Computed values

[DFT (PBEsol)] triclinic Ti13Ni2 (space group #2): near-Fermi-level density of states (DOS, window half-width ≈ 0.4 eV) = 1.315 states/eV per atom, arithmetic mean of the Voigt and Reuss shear moduli = 38.80 GPa, VRH Young's modulus = 105.5 GPa, Voigt-Reuss-Hill Poisson ratio ν_VRH = 0.359, longitudinal sound velocity vl (polycrystalline) = 5.813 km/s, isotropic aggregate VS = 2.724 km/s
[r2SCAN+rVV10] rhombohedral Ge3Si (space group #148): near-Fermi-level density of states (DOS, window half-width ≈ 0.4 eV) = 0.171 states/eV per atom